First-principles data

TaCo₃ (R3̄m) by BEEF-vdW -> reflectivity at 589 nm 64.71 %, real refractive index (589 nm) 5.367, extinction coefficient κ (λ = 589 nm) 4.505, real refractive index (193 nm) 1.005, extinction coefficient κ (λ = 193 nm) 2.553
Pd₃AgCu₂Au₂ (R3m) by PBEsol -> DOS near EF (about ±0.2 eV) 0.383 states/eV per atom
Y₄SnPTe₂ (Imma), C2/m order with 62% unlike pairs by MVS -> DOS near EF (about ±0.4 eV) 0.249 states/eV per atom
Ni₇Au₂ (P3̄1m) by GAM -> net magnetization 0.51 μ_B/atom
HfWV₂C₄ (C2/m) by r²SCAN -> formation energy -0.51 eV atom⁻¹
Li3AcSb2 (P-3m1) by N12-SX -> average electron effective mass 0.21 m₀
Lu₂Cu₂SrPbS₆ (Amm2) by AM05 -> theoretical band gap 1.47 eV
W₃VS₇Te (P3m1), spins alternating (0001) planes by r2SCAN+D3(BJ) -> net magnetization 0.00 μ_B/atom
YTaN2 (P3m1), P3m1 order with 38% unlike pairs by MACE-MPA-0 (machine-learned potential) -> aggregate shear-wave velocity VS 3.596 km s⁻¹, Debye temperature from elastic wave velocities 517.9 K
Gd₃In₅O₁₂ (Ia3̄d) by HSE06 -> largest local magnetic moment (spin contribution) 6.963 Bohr magnetons
CH₈AsN₃O₄ (P2₁/c), at 2 GPa by MGGAC -> theoretical direct gap Eg,dir 5.159 eV
KFe₂S₂ (I4/mmm) by r2SCAN+rVV10 -> DOS near EF (about ±0.2 eV) 0.351 states/eV per atom
Ca₃W₂N₆ (I4/mmm) by MVS -> DOS near EF (about ±0.4 eV) 0.074 states/eV per atom
HgInGa₄Se₈ (P4̄2m) by PBEsol -> atomic volume 25.9 Å³/atom
Co₂Pt₄AuCu (P4mm), +1.5% biaxial strain in the (110) plane by PBEsol -> strain along the (110) plane normal -1.836 %
Li4OBr2 (I4/mmm) by LDA (remark: doubtful) -> reciprocal of the direction-averaged inverse hole effective mass 2.158 m₀
TiTa₂NiSi₄ (Pm) by PBEsol -> atomic volume 14.3 Å³/atom
CaYZn₂Ga₂ (P3̄m1), -1% biaxial strain in the (0001) plane by PBEsol -> DOS near EF (about ±0.2 eV) 0.401 states/eV per atom, E_strain 2.101 meV per atom, direction-averaged in-plane stress σip (positive for tension) -1.593 GPa
stannite Cu2ZnSiS4 (I-42m), +0.8% biaxial strain in the (110) plane by HSE06 -> theoretical band gap 2.52 eV [measured: unstrained Cu2ZnSiS4 (phase not stated): optical gap = 3.25 eV (300 K, unpolarized, absorption)]
IrCo₂Ni₂ (C2/m) by LDA -> theoretical band gap 0.00 eV
Pt₉AuSn₂ (P4/mmm), +2% biaxial strain in the (001) plane by r²SCAN -> cell parameter a 4.082 Å, c-axis length 11.73 Å, crystal density 18.60 g/cm³, mean distance to the closest neighbouring atom 2.796 Å, shortest Sn–neighbor distance in the first coordination shell 2.772 Å, maximum distance from Sn to its first-shell neighbors 2.888 Å
NaCaPbNbO6 (F-43m), on the lattice of NaSrPbNbO6 by rev-vdW-DF2 -> average electron effective mass 0.30 m₀
ZrAuPb (Pnma) by r²SCAN -> crystal density 12.51 g/cm³, mean distance to the closest neighbouring atom 2.880 Å, cell parameter a 6.622 Å, b-axis lattice constant 4.750 Å, c-axis length 8.365 Å, average distance from the Pb site to its 10 nearest neighbors 3.084 Å
MnS₂ (Fmm2) by rev-vdW-DF2+SOC -> DOS near EF (about ±0.2 eV) 0.547 states/eV per atom, largest local magnetic moment (spin contribution) 1.157 Bohr magnetons, maximum absolute local orbital moment 0.008 Bohr magnetons [measured: MnS2 (pyrite, Pa-3): ordered moment = 5 μB (for Mn)]